First-principles data

Formula, Symmetry, Case, Method, Result, experimental value
MgTiO3, P-1, "(100) surface, 10.0 Å film", WC, calculated smallest direct gap 3.600 eV, bulk MgTiO3 (R-3): band gap 3.7 eV (298 K)
PbCdSe2, P63mc, -, PBEsol, electron effective mass 0.26 electron masses, -